Within PBEsol, Mo₂Rh₃ intermetallic (P3̄m1, no. 164) (at 5 GPa) is found to have a density of states within about 0.2 eV of the Fermi level of 1.285 states/eV per atom.
SnGeSeTe (Pmc2₁, no. 26) ((100) biaxial strain, ε = -2%) was studied in LDA, where its volume equals 25.4 Å³ per atom.
the scandium indium aluminum nitride ScInAlN₃ (P3m1, no. 156) ((0001) biaxial strain, ε = -1%) was studied in PET-OMAD-S (machine-learned potential), where its volume equals 10.5 Å³ per atom.
PbGeSTe (R3m, no. 160) was studied in PET-OMat-S (machine-learned potential) (remark: without LO-TO splitting), where its top optical phonon equals 191 cm⁻¹.
Within PBEsol, In5Ga3 (Pmmm) is found to have an energy of formation of 0.04 eV per atom.
ZrSi₃Ge₄ (P3m1, no. 156) was studied in HSE06, where its calculated band gap equals 0.47 eV.
Within LDA, umangite (Cu₃Se₂) (sheared by +2.25% between the [001] and [110] axes) is found to have a calculated band gap of 0.00 eV.
Within optB88-vdW, Fe4CoPt2Ni (Cm) is found to have a calculated band gap of 0.00 eV.